We ran r²SCAN+rVV10 on NaLuHf2O6 (Pmc21) and found that its density ρ is 8.89 g/cm^3, its E_compound − E_competing phases is 0 meV/atom and its cohesive energy is 7.21 eV atom⁻¹.